Calculated properties

With rSCAN, we obtain for fcc ScH₂ a density of electronic states g(E) within roughly 0.2 eV on either side of the Fermi level of 0.220 states/eV per atom and an average Fermi velocity of 5.963 10⁵ m/s.